DFT results

At the DFT (r2SCAN) level, Nb4W2Ta3 (P-3m1) (remark: doubtful: the result may have an error that comes from the set-up or the analysis) shows an average distance from the Ta site to its first coordination shell of 2.975 Å.
According to hybrid DFT (HSE06), Rb3TaCO8 (Cm) has an average distance from the Ta site to its first coordination shell of 1.784 Å.
According to r²SCAN+rVV10, Mo2Ta2S3Te5 (P3m1) (at the lattice parameters of Mo2V2S3Te5) (remark: doubtful: a label or description may not fit the structure that was computed) has an average distance from the Ta site to its first coordination shell of 2.660 Å.
According to DFT-PBEsol, Ta9Ir (C2/m) has an average distance from the Ta site to its first coordination shell of 2.961 Å.
At the DFT (r2SCAN) level, ScTa5 (C2/m) shows an average distance from the Ta site to its first coordination shell of 3.068 Å.
At the DFT-PBEsol level, Ta2Se (C2/m) shows an average distance from the Ta site to its first coordination shell of 2.865 Å.